| compound | case | functional | remark | total net spin on carbon atoms [electrons] | total net spin on oxygen atoms [electrons] |
|---|---|---|---|---|---|
| diamond (carbon) | O-vacancy complex, spin-1/2 center with charge +1, near-Cs symmetry | DD-PBE0 on HSE06 geometries | may be spin-contaminated | 0.99 | 0.01 |